Computed values

| Crystal | Symmetry | Case | Theory | Remark | Result |
|---|---|---|---|---|---|
| Hf2RuSi2 | P4/mbm | neutral Ru_Si, periodic cell with 30 atoms | DFT-PBEsol | - | DOS within ~0.4 eV of E_F 0.476 states/eV per atom |
| Ti2FeRh5B2 | P4/mbm | neutral Rh vacancy (4-fold site), 40-atom cell | DFT-PBEsol | doubtful | near-E_F spin polarization -28.28 %; total magnetization of the cell 15.67 Bohr magnetons |
| Sr2AgAl | P21/m | (010) face, film thickness 4.7 Å | HSE12s | - | DOS within ~0.2 eV of E_F 0.657 states/eV per atom |
| Ni2CuSn | P4/mmm | neutral Cu_Sn, vs. pure elements, 32 atoms/cell | DFT (LDA) | doubtful: it includes the strain energy of another functional's geometry | E_f 0.99 eV |